Crystal & Space group & Case & Theory & Remark & Result \\
\hline
KNaGeAs2 & Ima2 & - & PBEsol & - & mh* (harmonic average over directions) 1.364 m0 \\
Sn3SO6 & Cmcm & at a pressure of 2 GPa & LDA & doubtful & mh* (harmonic average over directions) 4.463 m0 \\
ordered Hf0.25Zr0.75O2 & Pmmm & at a pressure of 3 GPa & WC & doubtful & mh* (harmonic average over directions) 0.703 m0 \\
Pb3ZrTi2O9 & Pm & - & PBEsol & doubtful & mh* (harmonic average over directions) 0.513 m0 \\
AlBN2 & P-3m1 & at 3 GPa & PBEsol+D3 & - & mh* (harmonic average over directions) 2.430 m0 \\
SiPCl & P1 & [001] axis strained by +1.6%, remaining dimensions unchanged & r²SCAN+D3(BJ) & - & mh* (harmonic average over directions) 0.414 m0; ΔE vs. the undeformed cell 1.787 meV atom⁻¹; applied uniaxial stress (σ > 0 for tension) 1.474 GPa \\
Cu2GaAlS4 & I-4 & (001) biaxial strain, ε = +2.25% & PBE+D3(BJ) & - & mh* (harmonic average over directions) 0.531 m0 \\
SrCaSn2O6 & P4/mmm & - & PBE & doubtful & mh* (harmonic average over directions) 1.044 m0 \\
Pb2HfTiO6 & R3m & - & GLLB-SC & - & mh* (harmonic average over directions) 0.728 m0 \\
Sr2BiNbO6 & Pmm2 & - & revTPSS & doubtful & mh* (harmonic average over directions) 1.123 m0 \\
BaSrZr2O6 & Cmcm & (001) biaxial strain, ε = +0.8% & r2SCAN & doubtful & mh* (harmonic average over directions) 2.081 m0 \\
ScAl3O6 & P-3m1 & - & PBEsol & - & mh* (harmonic average over directions) 0.814 m0 \\
Sn3PtS6Se2 & Cm & - & PBEsol & - & mh* (harmonic average over directions) 0.595 m0 \\
ordered AlTe0.5Se0.5 & P-6m2 & sheared by +4.5% between the [11-20] and [0001] axes & r²SCAN+D4 & - & mh* (harmonic average over directions) 0.450 m0; ΔE vs. the undeformed cell 1.112 meV atom⁻¹; shear component of the stress tensor 0.250 GPa \\
HfF2I2 & Cmmm & at a pressure of 0.5 GPa & vdW-DF-C09 & - & mh* (harmonic average over directions) 0.680 m0 \\
AlGaO3 & R-3 & - & GLLB-SC & - & mh* (harmonic average over directions) 1.784 m0 \\